Calculated properties

Within r2SCAN, intermetallic NbCoRhGa (space group F4̄3m, No. 216) is found to have a reflectance (450 nm) of 55 %, a reflectance (550 nm) of 57 %, a reflectance (633 nm) of 53 % and a reflectance (650 nm) of 52 %.
Ba2Mg5In3 (space group P-4m2) was studied in r2SCAN, where its reflectance (450 nm) equals 61 %, its reflectance (550 nm) equals 56 %, its reflectance (633 nm) equals 57 % and its reflectance (650 nm) equals 57 %.
intermetallic Y₂MnAg (space group P4/mmm, No. 123) was studied in r2SCAN, where its reflectance (450 nm) equals 35 %, its reflectance (550 nm) equals 41 %, its reflectance (633 nm) equals 55 % and its reflectance (650 nm) equals 58 %.
intermetallic LaSc₄Ga₅ (space group P4/mmm, No. 123) was studied in r2SCAN, where its reflectance (450 nm) equals 58 %, its reflectance (550 nm) equals 58 %, its reflectance (633 nm) equals 58 % and its reflectance (650 nm) equals 59 %.
intermetallic PdPtZn₃ (space group Cmcm, No. 63) was studied in r2SCAN, where its reflectance (450 nm) equals 54 %, its reflectance (550 nm) equals 62 %, its reflectance (633 nm) equals 67 % and its reflectance (650 nm) equals 68 %.
the manganese telluride MnTe₂ (space group R3̄m, No. 166) was studied in r2SCAN+rVV10, where its reflectance (450 nm) equals 41 %, its reflectance (550 nm) equals 45 %, its reflectance (633 nm) equals 45 % and its reflectance (650 nm) equals 45 %.
Ni2In-type MnFeGe was studied in r2SCAN, where its reflectance (450 nm) equals 48 %, its reflectance (550 nm) equals 52 %, its reflectance (633 nm) equals 52 % and its reflectance (650 nm) equals 53 %.
intermetallic La₂Zn₂Al₃ (space group C2/m, No. 12) was studied in r2SCAN, where its reflectance (450 nm) equals 62 %, its reflectance (550 nm) equals 60 %, its reflectance (633 nm) equals 59 % and its reflectance (650 nm) equals 59 %.